* hexagonal Pt₆Si₂Ge (P6̄, hexagonal): DFT (r2SCAN) (remark: doubtful: the cell and its end members may not have kept one structure) E_mix (ref. Pt₂Ge and Pt₂Si, both P6̄2m) -10.07 meV/atom